Calculated properties

PBE+D3(BJ) run on hexagonal WTaSe4 (P-6m2, No. 187), neutral W vacancy, calculated in a cell of 24 atoms finished: average nearest-neighbor outward relaxation at the defect site = -0.013 Å, max. displacement of host atoms = 0.067 Å
DFT-PBEsol run on C15 Mn2Zr, neutral Zr on the Mn site, calculated in a cell of 24 atoms finished: average nearest-neighbor outward relaxation at the defect site = 0.118 Å, max. displacement of host atoms = 0.118 Å
DFT-PBEsol run on KLiBi2O6 (R3), neutral Li-on-Bi antisite (site 2 of 2), 30-atom cell finished: average nearest-neighbor outward relaxation at the defect site = -0.356 Å, max. displacement of host atoms = 1.537 Å
PBE+D3(BJ) run on hexagonal MoTaS2Se2 (P-6m2, No. 187), neutral Se vacancy, calculated in a cell of 24 atoms finished: average nearest-neighbor outward relaxation at the defect site = -0.046 Å, max. displacement of host atoms = 0.049 Å
DFT-PBEsol run on CuAu-ordered AlInAs2 (P-4m2, No. 115), neutral In vacancy, biaxial ε∥ = -2.4% on (001), 32 atoms/cell finished: average nearest-neighbor outward relaxation at the defect site = -0.383 Å, max. displacement of host atoms = 0.516 Å
rev-vdW-DF2 run on orthorhombic SiSe2 (Ibam), neutral Se vacancy, under +1.5% of biaxial strain in the (100) plane, 36-atom cell finished: average nearest-neighbor outward relaxation at the defect site = -0.077 Å, max. displacement of host atoms = 0.389 Å
DFT (r2SCAN) run on rhombohedral ZnMgSe2 (R-3m, No. 166), neutral Mg on the Zn site, calculated in a cell of 28 atoms finished: average nearest-neighbor outward relaxation at the defect site = 0.037 Å, max. displacement of host atoms = 0.038 Å
DFT-PBE run on WMoN2 (P3m1), neutral Mo vacancy (site 2 of 2), 32-atom cell finished: average nearest-neighbor outward relaxation at the defect site = 0.000 Å, max. displacement of host atoms = 0.108 Å